Within hybrid DFT (HSE06), the vacancy–B complex (V_Si–B_Si) in zinc-blende SiGe (F4̄3m, No. 216) (an ordered alloy, charge -1, spin 1, about Cs symmetry, nucleus: B with 4 Ge at 2.08 to 2.19 Å, part of the defect, 5.89 Å from the atom with the most spin) is found to have a nuclear quadrupole coupling constant of ¹¹B of 0.55 MHz, an asymmetry parameter of the electric-field-gradient (EFG) tensor of 0.39, a local spin population from Voronoi analysis of 0.007 electrons and an atomic p spin population ρp (PAW sphere) of 0.004 electrons. Within r2SCAN on HSE06 geometries, a nitrogen–boron divacancy (V_N–V_B) in c-BN (charge -1, spin 1/2, about Cs symmetry, nucleus: B with 4 N at 1.47 to 1.59 Å, 3.05 Å from the atom with the most spin, mean of 2 alike) is found to have a nuclear quadrupole coupling constant of ¹¹B of -1.30 MHz and a local spin population from Voronoi analysis of -0.003 electrons.